Calculated properties

## nickel phosphorus trisulfide (NiPS3) (C2/m), +1% biaxial strain in the (001) plane
PBE+D3(BJ) results
calculated band gap: 0.46 eV
lab value: unstrained NiPS3 (monoclinic, C2/m): band gap 1.6 eV (approximate)

## TiSeTe (P3m1)
rVV10 results
calculated band gap: 0.00 eV